LAK on r2SCAN geometries run on 4H-SiC (P63mc) with Be on 6.25% of the Si sites (3.0×10²¹ cm⁻³), periodic array of neutral dopants, site beside 4 C (hexagonal), at the undoped r2SCAN lattice, site symmetry 3m, no spin-orbit coupling (remark: not checked against measurements; another form is close in energy, and other methods may prefer it; its carriers are neither clearly free nor bound; the valence band edge is ill-defined) finished: dopant-induced shift ΔE of the lowest-lying sublevel of the minority-spin valence-band edge = -0.241 eV, lowest E_v sublevel spectral weight (minority spin) = 48 %, ΔE on doping, 2nd-lowest split VBM level (minority spin) = 0.682 eV, minority-spin spectral weight carried by the second-lowest level arising from the splitting of the valence band maximum (VBM) = 49 %
r2SCAN run on Mn-doped 4H-SiC (P6₃mc, 1.56% of Si sites substituted, 7.6×10²⁰ cm⁻³), r2SCAN cell dimensions of the dopant-free crystal, periodic neutral dopants, k site 4-fold coordinated by C, local point group 3m, spin-orbit effects excluded (remark: not checked against measurements; another form is close in energy, and other methods may prefer it) finished: doping-induced energy shift of the lowest VBM sublevel, majority spin = -0.078 eV, weight of the valence band maximum (VBM) state in its lowest split level, majority spin = 88 %, doping-induced valence-band-edge shift ΔE_v for the second-lowest split component (majority spin) = 1.308 eV, 2nd-lowest E_v sublevel spectral weight (majority spin) = 8 %
r2SCAN run on Si (Fd-3m) with Cd on 3.12% of the Si sites (1.5×10²¹ cm⁻³), periodic array of neutral dopants, at the undoped r2SCAN lattice, no spin-orbit coupling (remark: not checked against measurements; its carriers are neither clearly free nor bound; the valence band edge is ill-defined) finished: doping shift ΔE_v of the lowest-energy component of the split VB edge = -0.644 eV, Bloch spectral weight of the lowest level of the split VBM = 32 %, change in energy with doping of the next-to-lowest level arising from valence band edge splitting = 0.581 eV, share of the valence-band-edge spectral weight in the second-lowest split level = 64 %
HSE06 on r2SCAN geometries run on substitutionally Al-doped w-CdS (P6_3mc), Al on 6.25% of the Cd sites, 1.2×10²¹ cm⁻³, neutral dopants in a periodic supercell, lattice constants fixed at the undoped r2SCAN+rVV10 values, without SOC (remark: not checked against measurements) finished: doping shift ΔE_v of the lowest-energy component of the split VB edge = -0.579 eV, Bloch spectral weight of the lowest level of the split VBM = 8 %, change in energy with doping of the next-to-lowest level arising from valence band edge splitting = -0.070 eV, share of the valence-band-edge spectral weight in the second-lowest split level = 81 %
HSE06 on r2SCAN geometries run on anatase TiO2 (I41/amd) with Ce on 6.25% of the Ti sites (1.8×10²¹ cm⁻³), periodic array of neutral dopants, at the undoped r2SCAN lattice, no spin-orbit coupling (remark: not checked against measurements) finished: doping shift ΔE_v of the lowest-energy component of the split VB edge = -0.418 eV, Bloch spectral weight of the lowest level of the split VBM = 9 %, change in energy with doping of the next-to-lowest level arising from valence band edge splitting = -0.077 eV, share of the valence-band-edge spectral weight in the second-lowest split level = 19 %, shift of the third-lowest valence-band-edge sublevel upon doping = 0.035 eV, third-lowest split VB-edge level spectral weight = 62 %
TASK on r2SCAN geometries run on SiGe (F-43m) with a substitutional cadmium concentration of 1.5×10²¹ cm⁻³ (6.25% of the silicon sublattice), ordered alloy supercell, periodic charge-neutral doping, pristine r2SCAN lattice constants, SOC not included (remark: not checked against measurements) finished: doping shift ΔE_v of the lowest-energy component of the split VB edge = -0.821 eV, Bloch spectral weight of the lowest level of the split VBM = 24 %, change in energy with doping of the next-to-lowest level arising from valence band edge splitting = 0.547 eV, share of the valence-band-edge spectral weight in the second-lowest split level = 71 %
LAK on r2SCAN geometries run on GaN:Bi (P6₃mc) with [Bi] = 6.1×10²⁰ cm⁻³ (1.39% of N sites), neutral dopants in a periodic supercell, undoped r2SCAN lattice parameters, without SOC (remark: not checked against measurements) finished: doping shift ΔE_v of the lowest-energy component of the split VB edge = -0.075 eV, Bloch spectral weight of the lowest level of the split VBM = 82 %, change in energy with doping of the next-to-lowest level arising from valence band edge splitting = 1.031 eV, share of the valence-band-edge spectral weight in the second-lowest split level = 10 %
r2SCAN run on Zn2SnO4 (P4122) with 12.5% Sb substitution for Sn (1.5×10²¹ cm⁻³), neutral dopants in a periodic supercell, undoped r2SCAN lattice parameters, without SOC (remark: not checked against measurements) finished: doping shift ΔE_v of the lowest-energy component of the split VB edge = -0.180 eV, Bloch spectral weight of the lowest level of the split VBM = 19 %, change in energy with doping of the next-to-lowest level arising from valence band edge splitting = -0.045 eV, share of the valence-band-edge spectral weight in the second-lowest split level = 46 %, shift of the third-lowest valence-band-edge sublevel upon doping = 0.006 eV, third-lowest split VB-edge level spectral weight = 31 %
LAK on r2SCAN geometries run on SiGe (F-43m) with a substitutional zinc concentration of 1.5×10²¹ cm⁻³ (6.25% of the silicon sublattice), ordered alloy supercell, periodic charge-neutral doping, pristine r2SCAN lattice constants, SOC not included (remark: not checked against measurements) finished: doping shift ΔE_v of the lowest-energy component of the split VB edge = -0.765 eV, Bloch spectral weight of the lowest level of the split VBM = 18 %, change in energy with doping of the next-to-lowest level arising from valence band edge splitting = 0.442 eV, share of the valence-band-edge spectral weight in the second-lowest split level = 80 %
LAK on r2SCAN geometries run on GaAs (space group F-43m) doped with 6.9×10²⁰ cm⁻³ Ti occupying 3.12% of the Ga sublattice, ordered doping, neutral -42m-symmetry centers, lattice parameters constrained to undoped r2SCAN values, excluding spin-orbit coupling (remark: not checked against measurements; another form is close in energy, and other methods may prefer it) finished: doping-induced energy shift of the lowest VBM sublevel, majority spin = -0.136 eV, weight of the valence band maximum (VBM) state in its lowest split level, majority spin = 30 %, doping-induced valence-band-edge shift ΔE_v for the second-lowest split component (majority spin) = -0.089 eV, 2nd-lowest E_v sublevel spectral weight (majority spin) = 63 %
r2SCAN run on 4H-SiC (space group P6₃mc) in which O replaces 6.25% of the Si atoms (3.0×10²¹ cm⁻³), ordered array of neutral impurities on quasi-cubic (k) sites, 4 nearest-neighbor C, pure host's r2SCAN lattice, local symmetry C_1h, spin-orbit coupling neglected (remark: not checked against measurements; the structure may be peculiar to so small a cell; another form is close in energy, and other methods may prefer it; the valence band edge is ill-defined) finished: doping shift ΔE_v of the lowest-energy component of the split VB edge = -0.399 eV, Bloch spectral weight of the lowest level of the split VBM = 13 %, change in energy with doping of the next-to-lowest level arising from valence band edge splitting = -0.327 eV, share of the valence-band-edge spectral weight in the second-lowest split level = 9 %, shift of the third-lowest valence-band-edge sublevel upon doping = -0.001 eV, third-lowest split VB-edge level spectral weight = 30 %
HSE06 on r2SCAN geometries run on InGaZnO4 (R3m) containing 1.4×10²¹ cm⁻³ of I_O defects (2.78% of O sites), Ga and Zn each in their own layers, supercell of neutral dopants, dopant site with 1 Ga and 3 Zn nearest neighbors, lattice constants from undoped r2SCAN, SOC not included (remark: not checked against measurements; the valence band edge is ill-defined) finished: doping shift ΔE_v of the lowest-energy component of the split VB edge = -0.239 eV, Bloch spectral weight of the lowest level of the split VBM = 41 %, change in energy with doping of the next-to-lowest level arising from valence band edge splitting = 0.270 eV, share of the valence-band-edge spectral weight in the second-lowest split level = 27 %
TASK on r2SCAN+rVV10 geometries run on 2H-phase MoTe2 (P63/mmc) with 1.56% As-for-Te substitution (dopant concentration 4.1×10²⁰ cm⁻³), bulk layered compound, periodic impurities in the neutral charge state, lattice vectors from r2SCAN+rVV10 before doping, SOC off (remark: not checked against measurements) finished: dopant-induced shift ΔE of the lowest-lying sublevel of the minority-spin valence-band edge = -0.344 eV, lowest E_v sublevel spectral weight (minority spin) = 13 %, ΔE on doping, 2nd-lowest split VBM level (minority spin) = 0.108 eV, minority-spin spectral weight carried by the second-lowest level arising from the splitting of the valence band maximum (VBM) = 85 %
TASK on r2SCAN geometries run on Cd-doped 4H-SiC (P6₃mc, 1.56% of C sites substituted, 7.6×10²⁰ cm⁻³), neutral dopants periodically arranged on hexagonal sites (4 Si neighbors, symmetry 3m), undoped lattice constants from r2SCAN, SOC omitted (remark: not checked against measurements) finished: doping-induced energy shift of the lowest VBM sublevel, majority spin = -0.113 eV, weight of the valence band maximum (VBM) state in its lowest split level, majority spin = 87 %, doping-induced valence-band-edge shift ΔE_v for the second-lowest split component (majority spin) = 1.935 eV, 2nd-lowest E_v sublevel spectral weight (majority spin) = 7 %
LAK on r2SCAN geometries run on Zn2SnO4 (P4122) with 12.5% Ta substitution for Sn (1.5×10²¹ cm⁻³), neutral dopants in a periodic supercell, undoped r2SCAN lattice parameters, without SOC (remark: not checked against measurements) finished: doping shift ΔE_v of the lowest-energy component of the split VB edge = -0.200 eV, Bloch spectral weight of the lowest level of the split VBM = 10 %, change in energy with doping of the next-to-lowest level arising from valence band edge splitting = -0.071 eV, share of the valence-band-edge spectral weight in the second-lowest split level = 56 %, shift of the third-lowest valence-band-edge sublevel upon doping = 0.021 eV, third-lowest split VB-edge level spectral weight = 25 %
HSE06 on r2SCAN geometries run on In2O3 (space group Ia-3) with 4.17% of the O atoms replaced by S (1.9×10²¹ cm⁻³), neutral dopants in a periodic supercell, undoped r2SCAN lattice parameters, without SOC (remark: not checked against measurements) finished: doping shift ΔE_v of the lowest-energy component of the split VB edge = -0.150 eV, Bloch spectral weight of the lowest level of the split VBM = 16 %, change in energy with doping of the next-to-lowest level arising from valence band edge splitting = -0.022 eV, share of the valence-band-edge spectral weight in the second-lowest split level = 64 %, shift of the third-lowest valence-band-edge sublevel upon doping = 0.535 eV, third-lowest split VB-edge level spectral weight = 9 %
HSE06 on r2SCAN geometries run on MgZnO2 (Pmc21) with Ge on 12.5% of the Mg sites (2.6×10²¹ cm⁻³), ordered alloy, periodic array of neutral dopants, at the undoped r2SCAN lattice, no spin-orbit coupling (remark: not checked against measurements; the host is distorted throughout the cell; the valence band edge is ill-defined) finished: doping shift ΔE_v of the lowest-energy component of the split VB edge = -0.267 eV, Bloch spectral weight of the lowest level of the split VBM = 48 %, change in energy with doping of the next-to-lowest level arising from valence band edge splitting = 0.191 eV, share of the valence-band-edge spectral weight in the second-lowest split level = 32 %
TASK on r2SCAN+rVV10 geometries run on γ-polytype InSe (R3m) where As occupies 2% of the Se sites, dopant density 3.4 × 10²⁰ cm⁻³, 3D bulk layered phase, charge-neutral ordered dopants, site bonded to 3 In, lower half of its layer along z, undoped r2SCAN+rVV10 cell, 3m dopant site, no spin-orbit (remark: not checked against measurements; another form is close in energy, and other methods may prefer it) finished: doping shift ΔE_v of the lowest-energy component of the split VB edge = -0.502 eV, Bloch spectral weight of the lowest level of the split VBM = 10 %, change in energy with doping of the next-to-lowest level arising from valence band edge splitting = 0.107 eV, share of the valence-band-edge spectral weight in the second-lowest split level = 90 %
LAK on r2SCAN+rVV10 geometries run on hexagonal MoSe2 (2H, P63/mmc) with 6.25% O occupancy of the Se site (2.0×10²¹ O atoms/cm³), bulk layered compound, periodic impurities in the neutral charge state, lattice vectors from r2SCAN+rVV10 before doping, SOC off (remark: not checked against measurements) finished: doping shift ΔE_v of the lowest-energy component of the split VB edge = -0.632 eV, Bloch spectral weight of the lowest level of the split VBM = 11 %, change in energy with doping of the next-to-lowest level arising from valence band edge splitting = 0.164 eV, share of the valence-band-edge spectral weight in the second-lowest split level = 83 %
TASK on r2SCAN geometries run on GaN:Ca (P63mc, [Ca] = 1.2×10²¹ cm⁻³, 2.78% of Ga sites), neutral dopants in a periodic supercell, undoped r2SCAN lattice parameters, without SOC (remark: not checked against measurements; its carriers are neither clearly free nor bound; the valence band edge is ill-defined) finished: dopant-induced shift ΔE of the lowest-lying sublevel of the minority-spin valence-band edge = -0.115 eV, lowest E_v sublevel spectral weight (minority spin) = 46 %, ΔE on doping, 2nd-lowest split VBM level (minority spin) = 0.167 eV, minority-spin spectral weight carried by the second-lowest level arising from the splitting of the valence band maximum (VBM) = 50 %
r2SCAN run on GaP (F-43m) with Ge on 6.25% of the P sites (1.5×10²¹ cm⁻³), periodic array of neutral dopants, at the undoped r2SCAN lattice, no spin-orbit coupling (remark: not checked against measurements) finished: doping shift ΔE_v of the lowest-energy component of the split VB edge = -0.717 eV, Bloch spectral weight of the lowest level of the split VBM = 14 %, change in energy with doping of the next-to-lowest level arising from valence band edge splitting = 0.313 eV, share of the valence-band-edge spectral weight in the second-lowest split level = 85 %
TASK on r2SCAN geometries run on Zn2SnO4 (P4122) with Al on 6.25% of the Zn sites (1.5×10²¹ cm⁻³), periodic array of neutral dopants, site beside 6 O, at the undoped r2SCAN lattice, site symmetry 2, no spin-orbit coupling (remark: not checked against measurements) finished: doping shift ΔE_v of the lowest-energy component of the split VB edge = -0.485 eV, Bloch spectral weight of the lowest level of the split VBM = 12 %, change in energy with doping of the next-to-lowest level arising from valence band edge splitting = -0.064 eV, share of the valence-band-edge spectral weight in the second-lowest split level = 44 %, shift of the third-lowest valence-band-edge sublevel upon doping = 0.032 eV, third-lowest split VB-edge level spectral weight = 30 %
HSE06 on r2SCAN+rVV10 geometries run on 2H-phase MoSe2 (P63/mmc) with 4.17% Os-for-Mo substitution (dopant concentration 6.7×10²⁰ cm⁻³), bulk layered, fixed cell of the undoped crystal (r2SCAN+rVV10), periodic neutral dopants, C2v site, SOC excluded (remark: not checked against measurements; another form is close in energy, and other methods may prefer it) finished: doping shift ΔE_v of the lowest-energy component of the split VB edge = -0.080 eV, Bloch spectral weight of the lowest level of the split VBM = 86 %, change in energy with doping of the next-to-lowest level arising from valence band edge splitting = 0.202 eV, share of the valence-band-edge spectral weight in the second-lowest split level = 11 %
LAK on r2SCAN geometries run on Fd-3m Si with [Be_Si] = 1.5×10²¹ cm⁻³ (3.12% of lattice sites), neutral dopants in a periodic supercell, undoped r2SCAN lattice parameters, without SOC (remark: not checked against measurements) finished: doping shift ΔE_v of the lowest-energy component of the split VB edge = -0.784 eV, Bloch spectral weight of the lowest level of the split VBM = 9 %, change in energy with doping of the next-to-lowest level arising from valence band edge splitting = 0.349 eV, share of the valence-band-edge spectral weight in the second-lowest split level = 90 %
TASK on r2SCAN geometries run on AlAs (space group F-43m) doped with 3.4×10²⁰ cm⁻³ Mg occupying 1.56% of the Al sublattice, neutral dopants in a periodic supercell, undoped r2SCAN lattice parameters, without SOC (remark: not checked against measurements) finished: doping shift ΔE_v of the lowest-energy component of the split VB edge = -0.273 eV, Bloch spectral weight of the lowest level of the split VBM = 10 %, change in energy with doping of the next-to-lowest level arising from valence band edge splitting = 0.058 eV, share of the valence-band-edge spectral weight in the second-lowest split level = 90 %